crystal; space group; functional; remark; highest-frequency Γ mode without LO–TO splitting [cm-1]
trigonal FeCuOTe; #156; CHGNet 0.3.0 (machine-learned potential); "not the ground state; without LO-TO splitting"; 358